{"formula": "InAg2Au3", "sg": "Pmmn", "case": "(100)-oriented surface, 9.6 Å film", "xc": "WC", "remark": "doubtful: it includes the strain energy of another functional's geometry", "surface energy per unit area [J/m2]": 1.1}
{"formula": "HgPb2F6", "sg": "Immm", "case": "(110)-oriented surface, 10.0 Å film", "xc": "PET-MAD-S 1.6 (machine-learned potential)", "surface energy per unit area [J/m2]": 0.3}
{"formula": "MnFe2Ge", "sg": "Fm-3m", "case": "(110) surface, 4.0 Å film", "xc": "r2SCAN+SOC", "remark": "doubtful: it includes the strain energy of another functional's geometry", "surface energy per unit area [J/m2]": 1.1}
{"formula": "InTlF3", "sg": "I4/mmm", "case": "(100)-oriented surface, 8.6 Å film", "xc": "SevenNet-l3i5 (machine-learned potential)", "surface energy per unit area [J/m2]": 0.1}